{"compound": "monoclinic CaSrSi₂N₂", "space_group": "No. 11", "method": "PET-OMat-S (machine-learned potential)", "formation energy [eV per atom]": -0.79}
{"compound": "cubic RhSbS", "space_group": "No. 198", "method": "r2SCAN+rVV10", "remark": "doubtful: it includes the strain energy of another functional's geometry", "formation energy [eV per atom]": -0.73}
{"compound": "tetragonal MoTa₂Si₂", "space_group": "No. 127", "method": "r2SCAN+SOC", "formation energy [eV per atom]": -0.52}
{"compound": "orthorhombic NiRu₂", "space_group": "No. 63", "method": "PBEsol", "formation energy [eV per atom]": 0.05}
{"compound": "orthorhombic YBaNO", "space_group": "No. 29", "method": "r²SCAN", "formation energy [eV per atom]": -2.23}
{"compound": "trigonal TlAgGeF₆", "space_group": "No. 149", "method": "SevenNet-0 (machine-learned potential)", "formation energy [eV per atom]": -2.03}
{"compound": "monoclinic AgY₅Se₄", "space_group": "No. 12", "method": "r²SCAN", "formation energy [eV per atom]": -1.69}
{"compound": "tetragonal RhLaGeO", "space_group": "No. 129", "method": "r²SCAN", "formation energy [eV per atom]": -2.11}
{"compound": "Cd2Hg2Mg5ZnSe10", "space_group": "Pm", "method": "PBEsol", "formation energy [eV per atom]": -0.81}
{"compound": "tetragonal ZnNiPtHf", "space_group": "No. 119", "method": "LDA", "remark": "doubtful: it includes the strain energy of another functional's geometry", "formation energy [eV per atom]": -0.68}
{"compound": "L12 AgCu3", "space_group": "Pm-3m", "method": "rev-vdW-DF2", "remark": "doubtful: it includes the strain energy of another functional's geometry", "formation energy [eV per atom]": 0.08}
{"compound": "tetragonal RhSrGe₃", "space_group": "No. 107", "method": "PBEsol", "formation energy [eV per atom]": -0.63}
{"compound": "tetragonal PtPdGe", "space_group": "No. 129", "method": "HSE06", "remark": "doubtful: it includes the strain energy of another functional's geometry", "formation energy [eV per atom]": -0.64}
{"compound": "orthorhombic InBiAg₂S₄", "space_group": "No. 31", "method": "HSE06", "remark": "doubtful: it includes the strain energy of another functional's geometry", "formation energy [eV per atom]": -0.35}
{"compound": "TaMoReSe6", "space_group": "Cm", "method": "PET-OMAD-S+D3(BJ) (machine-learned potential)", "formation energy [eV per atom]": -0.62}
{"compound": "monoclinic Zn₂Cd₃SeTe₂S₂", "space_group": "No. 6", "method": "MACE-MPA-0 (machine-learned potential)", "formation energy [eV per atom]": -0.56}
{"compound": "tetragonal Ga₅AlCu₂Ni₂Ir₂", "space_group": "No. 107", "method": "PBEsol", "formation energy [eV per atom]": -0.32}
{"compound": "monoclinic VHf₂Se₃Te₃", "space_group": "No. 8", "method": "r2SCAN+D3(BJ)", "formation energy [eV per atom]": -1.02}
{"compound": "rhombohedral SnInI₃", "space_group": "No. 148", "method": "LDA", "remark": "doubtful: it includes the strain energy of another functional's geometry", "formation energy [eV per atom]": -0.68}
{"compound": "In3GaAl2As5P", "space_group": "Cm", "method": "LDA", "remark": "doubtful: it includes the strain energy of another functional's geometry", "formation energy [eV per atom]": -0.31}
{"compound": "monoclinic Zr₂Sc₂SeS₅", "space_group": "No. 6", "method": "PBEsol", "formation energy [eV per atom]": -1.74}
{"compound": "BaCuGa2", "space_group": "Cmcm", "method": "r²SCAN", "formation energy [eV per atom]": -0.41}
{"compound": "tetragonal ZnPd₄Sc₅", "space_group": "No. 123", "method": "PET-MAD-S 1.6 (machine-learned potential)", "formation energy [eV per atom]": -0.83}
{"compound": "monoclinic MoCr₄V₄", "space_group": "No. 8", "method": "PBEsol", "formation energy [eV per atom]": -0.08}
{"compound": "monoclinic Ga₆NSbP₂As₂", "space_group": "No. 6", "method": "r²SCAN", "formation energy [eV per atom]": -0.29}
{"compound": "rhombohedral MnAl₃Zn₂S₈", "space_group": "No. 166", "method": "r²SCAN", "formation energy [eV per atom]": -1.13}
{"compound": "Hg4TeSO8", "space_group": "P2", "system": "sheet, 1 layer", "method": "rev-vdW-DF2", "formation energy [eV per atom]": -0.69}
{"compound": "orthorhombic HgAgSI", "space_group": "No. 51", "method": "optB88-vdW", "remark": "doubtful: it relaxed to a cell whose proportions differ from the given one's by over 8%", "formation energy [eV per atom]": -0.56}
{"compound": "orthorhombic YLa₂SbP", "space_group": "No. 26", "method": "PET-OMAD-S (machine-learned potential)", "formation energy [eV per atom]": -1.13}
{"compound": "FrLi3S2", "space_group": "P-3m1", "method": "PET-MAD-S 1.6 (machine-learned potential)", "remark": "doubtful: it relaxed to a cell whose proportions differ from the given one's by over 8%", "formation energy [eV per atom]": -1.13}
{"compound": "monoclinic Zr₂Hf₂S₇Se", "space_group": "No. 8", "system": "two-dimensional crystal, 1-layer-thick film", "method": "rev-vdW-DF2", "formation energy [eV per atom]": -1.60}
{"compound": "hexagonal GaPt₂Y", "space_group": "No. 194", "method": "SevenNet-l3i5 (machine-learned potential)", "formation energy [eV per atom]": -1.06}